ωB97X-D3(BJ) run on reactant complex of the gas-phase oxygen transfer NbCp(CO)3 + N2O → NbOCp(CO)3 + N2, singlet state finished: N-O distance (bond that the reaction breaks) = 1.36 Å, N-O Mayer bond order (bond that the reaction breaks) = 1.02, Nb-O distance (bond that the reaction forms) = 2.14 Å, Nb-O Mayer bond order (bond that the reaction forms) = 0.71
ωB97X-D3(BJ) run on gas-phase transition state of PtCl2(CO)2 + N2O -> PtOCl2(CO)2 + N2 (O transfer), on the triplet surface finished: N-O distance (breaking bond) = 1.32 Å, N-O Mayer bond order (breaking bond) = 1.09, Pt-O distance (forming bond) = 2.09 Å, Pt-O Mayer bond order (forming bond) = 0.46
ωB97X-D3(BJ) run on gas-phase CoCl2·N2O reactant complex for oxygen transfer giving CoOCl2 + N2, spin multiplicity 4 finished: N-O distance (bond that the reaction breaks) = 1.20 Å, N-O Mayer bond order (bond that the reaction breaks) = 1.46, Co-O distance (bond that the reaction forms) = 2.30 Å, Co-O Mayer bond order (bond that the reaction forms) = 0.17